{"compound": "cubic Y2O3", "space_group": "Ia-3", "system": "Ge on Y's site next to interstitial O, charge +1, on the Y site with 6 O at 2.25 to 2.33 Å, atom: Ge with 5 O at 1.82 to 1.99 Å, part of the defect", "method": "r2SCAN", "QTAIM atomic charge of Ge in the ground state [e]": 2.41}
{"compound": "bare Ge(100), with buckled dimers (p(2×2))", "system": "surface Ge atom (bonded to 3 Ge, and to Al of the adsorbate; 0.2 Å below the adsorbate-free surface's top heavy atom) beside intact adsorbed AlEt3, coverage 0.78 per nm²", "method": "r2SCAN on r2SCAN+rVV10 geometries", "remark": "at best metastable, as a reacted form is lower", "Q_Bader of Ge (ground state) [e]": -0.21, "final-state Bader charge of Ge, including the core-hole charge [e]": -0.45}
{"compound": "zinc-blende SiGe", "space_group": "F-43m", "system": "Au(Si), ordered alloy, q = -1", "method": "r2SCAN", "remark": "the ground state's spin is unsure", "3-atom average of the Ge net atomic charge (Bader) at 2.4 Å from the defect center [e]": -0.13, "QTAIM charge of a single Ge atom 2.5 Å away from the defect centre [e]": -0.08, "2-atom average of the Si net atomic charge (Bader) at 3.8 Å from the defect center [e]": 0.34, "6-atom average of the Si net atomic charge (Bader) at 3.9 Å from the defect center [e]": 0.34, "QTAIM charge of a single Si atom 4.0 Å away from the defect centre [e]": 0.40, "3-atom average of the Si net atomic charge (Bader) at 4.1 Å from the defect center [e]": 0.40}
{"compound": "RuTi", "space_group": "Pm-3m", "system": "Ge on Ru's site", "method": "r2SCAN", "partial charge on germanium from Bader analysis [e]": -1.06, "atomic magnetic moment of germanium [Bohr magnetons]": 0, "defect relaxation volume [Å³]": 1.7, "shortest Ge-Ti interatomic distance [Å]": 2.70, "shortest Ge-Ru interatomic distance [Å]": 3.04}
{"compound": "hexagonal GeO₂", "system": "Va(Ge)–P(Ge) pair, charge -1, atom: Ge with 5 O at 1.77 to 1.94 Å, 3.1 Å from the defect", "method": "r2SCAN", "QTAIM atomic charge of Ge in the ground state [e]": 2.56, "change in Ge Bader charge relative to the perfect crystal [e]": 0.04}
{"compound": "Ni₃Si", "space_group": "Pm-3m", "system": "migration of the germanium interstitial", "method": "r2SCAN", "germanium Bader net charge in the minimum-energy state [e]": 0.24, "m_Ge, lowest-energy state [Bohr magnetons]": 0, "relaxation volume Ω_rel of the lowest-energy state [Å³]": 22.6, "shortest Ge–Ni interatomic distance in the most stable configuration [Å]": 2.36, "shortest Ge–Si interatomic distance in the most stable configuration [Å]": 2.54}
{"compound": "bare monoclinic ZrO2(-111)", "system": "Ge atom (in Cl3Ge; bonded to 3 Cl, and to O of the surface) of reacted GeCl4 (split into Cl3Ge (on O and Zr) and Cl (on Zr)), coverage 0.75 per nm²", "method": "r2SCAN on r2SCAN+rVV10 geometries", "remark": "other products may be lower", "Q_Bader of Ge (ground state) [e]": 2.07, "final-state Bader charge of Ge, including the core-hole charge [e]": 2.14, "gain in QTAIM electron population of the adsorbate due to the core hole (exaggerates the charge transfer)": 0.31}